| crystal | symmetry | system | theory | remark | ¹⁸¹Ta isotropic hyperfine constant a [MHz] |
|---|---|---|---|---|---|
| monoclinic ZrO2 | P21/c | N on O's site next to Ta on Zr's site, charge +1, spin 1/2, on the O site with 3 Zr at a mean 2.09 Å, about C1 symmetry, nucleus: Ta with 6 O at 1.93 to 2.20 Å and 1 N at 2.03 Å, part of the defect, 2.03 Å from the atom with the most spin | DD-PBE0 on HSE06 geometries | transition-metal guests' couplings missed their lab check; this charge is never the stable one; the PAW potential made test molecules' isotropic parts too large; the isotropic part lacks core polarization | -69.3 |
| monoclinic HfO2 | P21/c | Sn on Hf's site next to Ta on Hf's site, charge 0, spin 1/2, about C1 symmetry, nucleus: Ta with 7 O at 1.92 to 2.21 Å, part of the defect, 3.45 Å from the atom with the most spin | PBEsol on HSE06 geometries | transition-metal guests' couplings missed their lab check; this charge is never the stable one; much of the isotropic part may be the PAW potential's error; the PAW potential made test molecules' isotropic parts too large; the orbital term is left out, and may be large; the isotropic part lacks core polarization | -56.9 |
| HZO | Pc | tantalum substituting for hafnium adjacent to strontium substituting for hafnium, polar orthorhombic phase, Hf and Zr in alternate (001) planes, charge 0, spin 1/2, about C1 symmetry, nucleus: Ta with 7 O at 1.85 to 2.28 Å, part of the defect, 3.74 Å from the atom with the most spin | DFT-HSE06 | transition-metal guests' couplings missed their lab check; this charge is never the stable one; the PAW potential made test molecules' isotropic parts too large; the isotropic part lacks core polarization; in a test radical the isotropic part was over 25% off the all-electron value | -0.33 |
| alpha-Al2O3 | R-3c | Ta on Al's site, charge +1, spin 1/2, about C1 symmetry, nucleus: Ta with 6 O at 1.91 to 2.09 Å, part of the defect and with the most spin | DD-PBE0 on HSE06 geometries | transition-metal guests' couplings missed their lab check; much of the isotropic part may be the PAW potential's error; the PAW potential made test molecules' isotropic parts too large; the orbital term is left out, and may be large; the isotropic part lacks core polarization | -626 |